compound  case  theory  remark  minimum energy thermochemically required for the reaction at 0 K [eV]
gas-phase dissociative ionization e⁻ + SiMe3(NHMe) → SiMe2(NHMe) + CH3⁺ + 2 e⁻  -  r2SCAN-D4//ωB97X-D3(BJ)  not checked against measurements  13.70
gas-phase dissociative electron attachment e⁻ + Ge(OH)(dmamp) → Ge(dmamp)⁻ (rearranged) + OH  dmamp: 1-dimethylamino-2-methyl-2-propoxo  PBE0-D3(BJ)//ωB97X-D3(BJ)  not checked against measurements  4.09
dissociative electron attachment to gas-phase TaF5(PH3) producing TaF5⁻ and PH3  -  B2GP-PLYP-D3(BJ)//ωB97X-D3(BJ)  not checked against measurements  -0.42
the gas-phase dissociative ionization e⁻ + IrI(CO)3 → IrI(CO)2⁺ + CO + 2 e⁻  -  ωB97M-V//ωB97X-D3(BJ)  not checked against measurements  10.48
electron-induced dipolar dissociation of gaseous CrBr3 into Br⁻ and CrBr2⁺  -  PBE0-D3(BJ)//ωB97X-D3(BJ)  not checked against measurements  8.39
dissociative electron attachment to gas-phase SiF(NH2)3 producing SiF(NH2)2⁻ and NH2  -  r2SCAN-D4//ωB97X-D3(BJ)  not checked against measurements  3.68
gas-phase electron-impact dissociative ionization e + SnF(OH)2 → SnF(OH)⁺ + OH + 2e  -  PBE0-D3(BJ)//ωB97X-D3(BJ)  not checked against measurements  11.76
dissociative attachment process e + AlBrI2 → I + AlBrI⁻ in the gas phase  -  PBE0-D3(BJ)//ωB97X-D3(BJ)  not checked against measurements  0.84
the gas-phase dissociative electron attachment e⁻ + tmeda → (CH3)2NCHCH2N(CH3)2⁻ + H  parent molecule: tetramethylethylenediamine  r2SCAN-D4//ωB97X-D3(BJ)  not checked against measurements  3.73
gas-phase DEA reaction RuBr(CO)4 + e⁻ → Ru(CO)4 + Br⁻  -  PBE0-D3(BJ)//ωB97X-D3(BJ)  not checked against measurements  -0.84
dissociative electron attachment to gas-phase MoF2(NH2) producing MoF2⁻ and NH2  -  CCSD(T)//ωB97X-D3(BJ)  not checked against measurements; a ground state's spin is unsure  2.34
gas-phase dissociative ionization e⁻ + Ge(CH2SiMe3)Cl3 → GeCl3⁺ + CH2SiMe3 + 2 e⁻  -  PBE0-D3(BJ)//ωB97X-D3(BJ)  not checked against measurements  11.86
dissociative electron attachment to gas-phase Co(CO)(NO)(PH3) producing Co(CO)(PH3)⁻ and NO  -  r2SCAN-D4//ωB97X-D3(BJ)  not checked against measurements; a ground state's spin is unsure; a structure keeps a stray imaginary mode  2.09
the gas-phase ion-pair formation e⁻ + Ru(OMe) → Ru⁺ + OCH3⁻ + e⁻  -  r2SCAN-D4//ωB97X-D3(BJ)  not checked against measurements; an atom's spin-orbit lowering may be too small  8.93
gas-phase dissociative electron attachment e⁻ + SiCl2(NEt2) → SiCl2 + NEt2⁻  -  ωB97M-V//ωB97X-D3(BJ)  not checked against measurements  1.43
dissociative attachment process e + SeCl(NCO) → Cl + Se(NCO)⁻ in the gas phase  -  ωB97M-V//ωB97X-D3(BJ)  not checked against measurements  -0.07